Computed values

| compound | case | method | volume per cation site (at the transition state) [Å³] | c/a ratio (at the transition state) | theoretical band gap (at the transition state) [eV] |
|---|---|---|---|---|---|
| ZnO (wurtzite), Ca content 41.7% of cation sites | stress-free, one quasi-random Zn28Ca20O48 cell, uniform polarization reversal through the layered hexagonal structure | r²SCAN+rVV10 | 26.43 | 1.270 | 2.1 |